Task: estimate the HSE06 hybrid DFT result for HfNb2WN4(11-20) surface (P-6m2) (d_slab = 5.9 Å) (remark: doubtful: it includes the strain energy of another functional's geometry).
Answer: surface energy γ 2.27 J/m²

Q: What does r2SCAN meta-GGA give for Ba2Ir2S3O (Pm)?
A: The mean atomic volume is 23.4 Å³ per atom.

Q: What does r2SCAN meta-GGA give for a Ca(Rb)× center in rubidium calcium chloride (R3c) (40-site supercell, all Δμ = 0 relative to the elemental phases)?
A: The ΔE_f is 1.90 eV.

Task: estimate the DFT (PBEsol) result for Fe substituting for Co (site 1 of 2) in Ti2IrRhCo2Al2 (P-4m2) (1 in 8).
Answer: substitution energy 0.02 eV

Q: What does revM11 give for a N(O) center in cubic cadmium peroxide (1 out of 16)?
A: The calculated largest eigenvalue gap in the neighborhood of the Fermi level is 2.932 eV, the calculated HOMO-LUMO energy gap ΔE_HL is 0.000 eV, the total spin moment per cell is 1 Bohr magnetons and the largest atomic spin magnetic moment is 0.463 Bohr magnetons.

Task: estimate the r2SCAN meta-GGA result for Fe3Co2Ga (C2/m).
Answer: density of states N(E) averaged over approximately E_F ± 0.4 eV 0.580 states/eV per atom, degree of spin polarisation around E_F -50.59 % and largest atomic spin magnetic moment 2.881 Bohr magnetons

Task: estimate the rMS-RPBEl result for TaV2W2Si10 (I4/mmm).
Answer: density of states N(E) averaged over approximately E_F ± 0.4 eV 0.280 states/eV per atom

Q: What does r2SCAN+SOC give for the (11-20) surface of SrMg2Pt (R3m) (13.8 Å film) (remark: doubtful)?
A: The density of states N(E) averaged over approximately E_F ± 0.2 eV is 0.527 states/eV per atom.

Task: estimate the HSE06 hybrid DFT result for a V(Cu)× center in Ir3Cu (C2/m) (supercell of 36 atoms).
Answer: density of states N(E) averaged over approximately E_F ± 0.4 eV 0.570 states/eV per atom

Q: What does DFT (PBEsol) give for the (100) surface of In4GaP4Sb (Imm2) (8.4 Å film)?
A: The surface energy γ is 0.60 J/m².

Task: estimate the AM05 result for a V(Rh)× center in SrRh2SiGe (I4mm) (supercell of 25 atoms).
Answer: density of states N(E) averaged over approximately E_F ± 0.4 eV 0.375 states/eV per atom

Q: What does HSE06 hybrid DFT give for Fe2Pd7 (Fmmm)?
A: The density of states N(E) averaged over approximately E_F ± 0.2 eV is 0.318 states/eV per atom, the degree of spin polarisation around E_F is -37.34 % and the largest atomic spin magnetic moment is 3.810 Bohr magnetons.